Simulation summary

[harmonic transition-state theory on optB88-vdW//rev-vdW-DF2] the reaction (Cp)* → CHCHCHCHCH* on Ru(10-11) (remark: the same calculation in rev-vdW-DF2 missed its lab check on barriers): lg(k_fwd/s⁻¹) at 200 °C = 7.0, lg(k_fwd/s⁻¹) at 300 °C = 8.1, lg(k_fwd/s⁻¹) at 400 °C = 8.8, decadic logarithm of the backward rate coefficient in s⁻¹ at 300 °C = 7.3
[harmonic transition-state theory on r2SCAN+rVV10//rev-vdW-DF2] Ir(CH2CHCH2)(CO)3* + O* → Ir(CH2CHCH2)(CO)2* + CO2* step on the (111) surface of Ir (remark: the same calculation in rev-vdW-DF2 missed its lab check on barriers; a bond is so stretched that an adsorbate may be little more than its pieces; a ligand is bound by another atom than usual; a lower path, on which other bonds change too, may exist; only an estimate, as no saddle converged; further bonds break past the saddle): log10 of the forward rate coefficient in s⁻¹ per surface site at 200 °C, for unit coverages of the reactants = 0.1, log10 of the forward rate coefficient in s⁻¹ per surface site at 300 °C, for unit coverages of the reactants = 2.3, log10 of the forward rate coefficient in s⁻¹ per surface site at 400 °C, for unit coverages of the reactants = 3.9
[harmonic transition-state theory on optB88-vdW//rev-vdW-DF2] reaction cyclo[CH2CH2CHCHCH]* → CpH* + H* on Si-terminated C49-TiSi2(021) (axes a < c < b) (remark: the same calculation in rev-vdW-DF2 missed its lab check on barriers): lg(k_fwd/s⁻¹) at 200 °C = 3.5, lg(k_fwd/s⁻¹) at 300 °C = 5.2, lg(k_fwd/s⁻¹) at 400 °C = 6.5, log10(k_rev/s⁻¹) at 300 °C, per site at unit coverages = 5.7
[harmonic transition-state theory on r2SCAN+rVV10//rev-vdW-DF2] the reaction Rh(C2H4)2(Cp)* → Rh(cyclo[CCHCHCHCH])(C2H4)2* + H* on Rh(111) precovered with 12.7 H per nm², 1.57 nm² cell (remark: the same calculation in rev-vdW-DF2 missed its lab check on clean surfaces' barriers; the slab's lower magnetic state isn't used; may be too fast, as any rise to the separated fragments isn't counted): lg(k_fwd/s⁻¹) at 200 °C = 8.7, lg(k_fwd/s⁻¹) at 300 °C = 9.4, lg(k_fwd/s⁻¹) at 400 °C = 9.8
[harmonic transition-state theory on rev-vdW-DF2] reaction Mo((CH3)3CN)2(N(CH3)2)2* → Mo(CH3C(CH2)(CH3)N)((CH3)3CN)(N(CH3)2)2* + H* on Mo(110) (remark: this method missed its lab check on barriers): lg(k_fwd/s⁻¹) at 200 °C = 6.1, lg(k_fwd/s⁻¹) at 300 °C = 7.2, lg(k_fwd/s⁻¹) at 400 °C = 8.0, log10(k_rev/s⁻¹) at 300 °C, per site at unit coverages = 2.5, log10 γ at 300 °C, γ = reaction probability per gas-surface collision = 0.0
[harmonic transition-state theory on rev-vdW-DF2] Ti(NH)Br2* dissociation into TiBr2* and NH* on the N/Ti-terminated TiN(100) surface (remark: this method missed its lab check on barriers; the saddle has no imaginary mode on a rigid slab; the barrier may be too low, as DFT didn't follow the whole path): lg(k_fwd/s⁻¹) at 200 °C = -15.9, lg(k_fwd/s⁻¹) at 300 °C = -10.9, lg(k_fwd/s⁻¹) at 400 °C = -7.4, log10(k_rev/s⁻¹) at 300 °C, per site at unit coverages = 6.3
[harmonic transition-state theory on RPBE//rev-vdW-DF2] splitting of surface-bound SiH3Cl into surface-bound SiH3 and one chlorine adatom on the molybdenum/silicon-terminated (110) face of tetragonal MoSi2 (remark: it probably has a faster way to split): lg(k_fwd/s⁻¹) at 200 °C = 11.4, lg(k_fwd/s⁻¹) at 300 °C = 11.6, lg(k_fwd/s⁻¹) at 400 °C = 11.8, log10(k_rev/s⁻¹) at 300 °C, per site at unit coverages = 9.7, log10 γ at 300 °C, γ = reaction probability per gas-surface collision = 0.0
[harmonic transition-state theory on rev-vdW-DF2] decomposition of surface-bound WCl4 to surface-bound WCl3 and chlorine adatom on W(110) (remark: this method missed its lab check on barriers; further bonds break past the saddle): lg(k_fwd/s⁻¹) at 200 °C = 12.6, lg(k_fwd/s⁻¹) at 300 °C = 12.6, lg(k_fwd/s⁻¹) at 400 °C = 12.6, log10(k_rev/s⁻¹) at 300 °C, per site at unit coverages = 8.1
[harmonic transition-state theory on rev-vdW-DF2] the reaction Al(CH3)2Cl2* → Al(CH3)2Cl* + Cl* on Al-terminated γ-TiAl(110) (remark: this method missed its lab check on barriers; no saddle was found on the path): lg(k_fwd/s⁻¹) at 200 °C = 6.3, lg(k_fwd/s⁻¹) at 300 °C = 7.3, lg(k_fwd/s⁻¹) at 400 °C = 8.0, log10(k_rev/s⁻¹) at 300 °C, per site at unit coverages = 7.6
[harmonic transition-state theory on RPBE//rev-vdW-DF2] elementary step COOH* + * → CO2* + H* on RuAl(100) with Al termination: lg(k_fwd/s⁻¹) at 200 °C = -3.1, lg(k_fwd/s⁻¹) at 300 °C = -0.4, lg(k_fwd/s⁻¹) at 400 °C = 1.5, log10(k_rev/s⁻¹) at 300 °C, per site at unit coverages = -5.0
[harmonic transition-state theory on r2SCAN+rVV10//rev-vdW-DF2] H–P bond scission of PH* to H* + P* over the Al/Co termination of CoAl(110) (remark: the same calculation in rev-vdW-DF2 missed its lab check on barriers; the saddle is mainly another motion than the bond's breaking; the slab's lower magnetic state isn't used): lg(k_fwd/s⁻¹) at 200 °C = 7.3, lg(k_fwd/s⁻¹) at 300 °C = 8.4, lg(k_fwd/s⁻¹) at 400 °C = 9.1, log10(k_rev/s⁻¹) at 300 °C, per site at unit coverages = 2.2